Calculations on Cr(CO)6 adsorbate on a fluorinated α-Al2O3(0001) slab, 15.3 bridging F atoms/nm² (undissociated, 0.73 molecules/nm²) with r²SCAN+rVV10 yield a shortest non-bonded adsorbate O to surface Al distance of 3.37 Å.